Simulation summary

formula; symmetry; system; method; remark; result
In-Ga-Zn oxide (amorphous, 2:2:1 metal atomic ratio); -; "O atom (of a hydroxyl; neighbours Ga at 1.82 Å (which has 4 O), In at 2.13 Å (6 O); H at 1.010 Å; 1.01 Å from the defect) at interstitial H (charge +1; as a hydroxyl; nearest metals Ga at 2.3 Å, Ga at 2.3 Å, Zn at 2.4 Å, Zn at 2.5 Å and In at 2.6 Å), 1 eV broadening, energies calibrated against the measured ZnO peak"; r2SCAN with a full core hole; "not checked against measurements; a learned potential made the glass; includes a lasting rearrangement of the glass"; "absolute height of the 1st of 3 peaks in the oxygen K-edge absorption spectrum 0.84 Mb; oxygen K-edge photoabsorption cross section at peak 2 of 3 1.43 Mb; O K-edge absorption cross section at the 3rd of 3 peaks 0.52 Mb"
B19 AuCd; Pmma, #51; -; RPBE; not checked against measurements; "EPC constant λ 0.602; transport e-ph coupling strength in the a direction, λtr,a 0.618; electron–phonon transport coupling parameter λtr for current along b 0.676; transport electron-phonon coupling strength λtr for current along c 0.662; ω_log 4.65 meV"
cubic Ir (iridium); Fm3̄m, #225; Y_Ir at the (111) CTB; PBEsol on r2SCAN geometries; "not checked against measurements; the reference site may not be converged"; "segregation energy at the site closest to the fault plane (negative = bound) -0.118 eV; E_seg at the most stable site near the fault, negative for binding -0.175 eV"
OH-terminated amorphous SiO₂ (4.1 OH nm⁻²); -; "MoO2Cl2 adsorbed on a full inhibitor layer of bis(dimethylamino)dimethylsilane (bound by SiMe2(NMe2)2 + H* → SiC4H12N* + C2H7N; 2.1 per nm²), at a gas pressure of 10 Pa, in a 1.45 nm² simulation cell"; transition-state theory on optB88-vdW//r2SCAN+rVV10; "not checked against measurements; one patch of a glass that a learned potential made; the slab has a lower form; with estimated vibrations"; log10(equilibrium coverage) of the molecularly adsorbed species at 400 °C, as a fraction of sites and with reactions neglected -7.2